1. Pb2HfTiO6 in Cm: DFT (r2SCAN) formation enthalpy -2.57 eV per atom
2. InGa$_{2}$BAs$_{4}$ in R3m, rhombohedral, -2.4% biaxial (0001) strain at constant perpendicular cell length: optB86b-vdW average DOS within approximately ±0.2 eV of the Fermi level 0.034 states/eV per atom